Computed values

Within binary-encounter-Bethe (BEB) theory on G0W0 levels//ωB97X-D3(BJ), gaseous N2 (name: nitrogen) (remark: not checked against measurements) is found to have an electron-impact TICS at 500 eV of 1.49 Å² and an electron-impact TICS at 1000 eV of 0.928 Å².